Computed values

tetragonal OsBeSi [I4mm, #107]; DFT-r2SCAN; E(VB) − E(VB−1) 2.02 eV
tetragonal RaAc2PtO5 [P4/mbm, #127]; DFT-r2SCAN; E(VB) − E(VB−1) 0.00 eV
trigonal KHgScCl6 [P-31c, #163]; r²SCAN+rVV10; E(VB) − E(VB−1) 0.00 eV
rhombohedral NaAg2SbCl6 [R3, #146]; r²SCAN+rVV10; E(VB) − E(VB−1) 0.00 eV
monoclinic C14H11BrO2S [P21, #4]; r²SCAN+rVV10; E(VB) − E(VB−1) 0.00 eV
orthorhombic Ba3InSb3 [Cmce, #64]; r²SCAN+rVV10; E(VB) − E(VB−1) 0.00 eV
trigonal GeS [P3m1, #156]; r²SCAN+rVV10; E(VB) − E(VB−1) 1.77 eV
monoclinic In2Ge2O7; DFT-r2SCAN; E(VB) − E(VB−1) 0.02 eV